DFT results

r2SCAN+U predicts that VPtO$_{2}$ [C2/m] has a ρ of 10.14 g/cm³, a formation energy with respect to competing phases of 150 meV/atom and a DOS(E$_{F}$) of 0.11 per eV per atom.
r2SCAN+rVV10 predicts that TiZn$_{2}$Te$_{4}$ [Pnnm] (non-spin-polarized) has a ρ of 5.90 g/cm³, a cohesive energy (E$_{coh}$) of 3.22 eV atom⁻¹ and a DOS(E$_{F}$) of 0.181 per eV per atom.
r2SCAN predicts that CuSiO [C222] has a ρ of 4.35 g/cm³, a formation energy with respect to competing phases of 109 meV/atom, a cohesive energy (E$_{coh}$) of 5.24 eV atom⁻¹ and a DOS(E$_{F}$) of 0.17 per eV per atom.
r2SCAN+rVV10 predicts that ZrHfNi$_{2}$S$_{6}$ [P3m1] has a ρ of 5.16 g/cm³, a formation energy with respect to competing phases of 76 meV/atom, a cohesive energy (E$_{coh}$) of 5.30 eV atom⁻¹ and a DOS(E$_{F}$) of 0.26 per eV per atom.
r2SCAN+U gives Ba2NiIrO6 [Fm-3m] a ρ of 7.90 g/cm³ and a formation energy with respect to competing phases of -27 meV/atom.
r2SCAN+rVV10 predicts that ZrSc$_{2}$Y$_{2}$P$_{3}$ [I4mm] has a ρ of 4.60 g/cm³, a formation energy with respect to competing phases of 42 meV/atom, a cohesive energy (E$_{coh}$) of 5.58 eV atom⁻¹ and a DOS(E$_{F}$) of 0.49 per eV per atom.
r2SCAN+rVV10 gives AuYBaSe$_{3}$ [Cmcm] a ρ of 6.92 g/cm³, a formation energy with respect to competing phases of 16 meV/atom and a cohesive energy (E$_{coh}$) of 4.83 eV atom⁻¹.
r2SCAN+rVV10 gives AuTaSe [Pnma] a ρ of 11.83 g/cm³, a formation energy with respect to competing phases of 274 meV/atom, a cohesive energy (E$_{coh}$) of 5.20 eV atom⁻¹ and a DOS(E$_{F}$) of 0.05 per eV per atom.
r2SCAN gives SnNi$_{4}$As$_{3}$ [Cmcm] a ρ of 8.13 g/cm³, a cohesive energy (E$_{coh}$) of 4.08 eV atom⁻¹ and a DOS(E$_{F}$) of 0.447 per eV per atom.
r2SCAN+rVV10 predicts that GaZnSi$_{2}$P$_{4}$ [C2] has a ρ of 3.39 g/cm³, a formation energy with respect to competing phases of 29 meV/atom and a cohesive energy (E$_{coh}$) of 3.91 eV atom⁻¹.
r2SCAN gives Re$_{2}$MoNaO$_{6}$ [P-1] a ρ of 8.45 g/cm³, a formation energy with respect to competing phases of 184 meV/atom, a cohesive energy (E$_{coh}$) of 5.54 eV atom⁻¹ and a DOS(E$_{F}$) of 0.14 per eV per atom.
r2SCAN predicts that HfWO4 [P21/c] has a ρ of 10.17 g/cm³, a formation energy with respect to competing phases of 40 meV/atom, a cohesive energy (E$_{coh}$) of 7.19 eV atom⁻¹ and a DOS(E$_{F}$) of 0.06 per eV per atom.
r2SCAN predicts that Cu3ZnO4 [C222] has a ρ of 6.02 g/cm³ and a cohesive energy (E$_{coh}$) of 4.02 eV atom⁻¹.
r2SCAN+rVV10 gives Rh$_{2}$SiSe$_{5}$ [Pbam] a ρ of 6.25 g/cm³, a formation energy with respect to competing phases of -30 meV/atom and a cohesive energy (E$_{coh}$) of 4.32 eV atom⁻¹.
r2SCAN+rVV10 gives Mo$_{2}$WMgSe$_{6}$ [P-1] a ρ of 7.13 g/cm³, a formation energy with respect to competing phases of 87 meV/atom and a cohesive energy (E$_{coh}$) of 4.59 eV atom⁻¹.
r2SCAN+rVV10 gives CrGaGeS$_{5}$ [Cmc2$_{1}$] a ρ of 3.25 g/cm³, a formation energy with respect to competing phases of 37 meV/atom and a cohesive energy (E$_{coh}$) of 3.98 eV atom⁻¹.
r2SCAN+rVV10 predicts that Ag2CdGeTe2Se2 [C2] has a ρ of 5.91 g/cm³, a formation energy with respect to competing phases of 33 meV/atom and a cohesive energy (E$_{coh}$) of 3.00 eV atom⁻¹.
r2SCAN predicts that ScCu$_{5}$O$_{4}$ [Pc] has a ρ of 6.16 g/cm³, a formation energy with respect to competing phases of 66 meV/atom and a DOS(E$_{F}$) of 0.15 per eV per atom.
r2SCAN gives Ca2TiReO6 [P-1] a ρ of 6.13 g/cm³, a formation energy with respect to competing phases of 73 meV/atom and a cohesive energy (E$_{coh}$) of 6.17 eV atom⁻¹.
r2SCAN gives CaRu2Se5 [P21] a ρ of 6.55 g/cm³, a formation energy with respect to competing phases of 227 meV/atom and a cohesive energy (E$_{coh}$) of 4.16 eV atom⁻¹.
r2SCAN+rVV10 gives MoS [Pm] a ρ of 6.16 g/cm³, a formation energy with respect to competing phases of 45 meV/atom, a cohesive energy (E$_{coh}$) of 5.24 eV atom⁻¹ and a DOS(E$_{F}$) of 0.18 per eV per atom.
r2SCAN gives CoNaH$_{4}$ [Cmcm] a ρ of 3.00 g/cm³, a formation energy with respect to competing phases of 92 meV/atom and a cohesive energy (E$_{coh}$) of 2.60 eV atom⁻¹.
rev-vdW-DF2 gives alpha-bismuth triselenide a ρ of 7.47 g/cm³ and a formation energy with respect to competing phases of -68 meV/atom. When it is measured, the density is 7.51 g/cm³ (298 K).
r2SCAN predicts that Re$_{3}$CN [R3m] has a ρ of 17.87 g/cm³, a formation energy with respect to competing phases of 139 meV/atom, a cohesive energy (E$_{coh}$) of 6.95 eV atom⁻¹ and a DOS(E$_{F}$) of 0.33 per eV per atom.
PBEsol predicts that V4PtGa3 [P-4m2] has a ρ of 9.22 g/cm³, a formation energy with respect to competing phases of 37 meV/atom and a DOS(E$_{F}$) of 1.00 per eV per atom.
r2SCAN predicts that SrCuS2O6 [P-1] has a ρ of 3.83 g/cm³, a formation energy with respect to competing phases of 45 meV/atom and a cohesive energy (E$_{coh}$) of 4.67 eV atom⁻¹.
r2SCAN predicts that PdCoSrP$_{2}$ [Cmme] has a ρ of 5.84 g/cm³, a cohesive energy (E$_{coh}$) of 4.31 eV atom⁻¹ and a DOS(E$_{F}$) of 0.473 per eV per atom.
r2SCAN gives Mn$_{2}$V$_{2}$C$_{3}$ [R-3m] a ρ of 6.25 g/cm³, a cohesive energy (E$_{coh}$) of 5.84 eV atom⁻¹ and a DOS(E$_{F}$) of 0.342 per eV per atom.
r2SCAN predicts that Co2Ni3In [P-3m1] has a ρ of 8.90 g/cm³, a formation energy with respect to competing phases of 67 meV/atom, a cohesive energy (E$_{coh}$) of 4.32 eV atom⁻¹ and a DOS(E$_{F}$) of 0.71 per eV per atom.
r2SCAN predicts that GeN [Pnnm] has a ρ of 4.90 g/cm³ and a cohesive energy (E$_{coh}$) of 4.37 eV atom⁻¹.
r2SCAN predicts that CuPt2ScO6 [P-1] has a ρ of 8.76 g/cm³, a formation energy with respect to competing phases of 71 meV/atom, a cohesive energy (E$_{coh}$) of 5.05 eV atom⁻¹ and a DOS(E$_{F}$) of 0.15 per eV per atom.
r2SCAN gives NaSbO$_{3}$ (sodium metaantimonate) [Fd-3m] a ρ of 4.74 g/cm³, a formation energy with respect to competing phases of 40 meV/atom and a cohesive energy (E$_{coh}$) of 4.18 eV atom⁻¹. Experiment gives NaSbO3 (R-3) a density of 4.8 g/cm³ (powder, commercial grade, about 95% pure).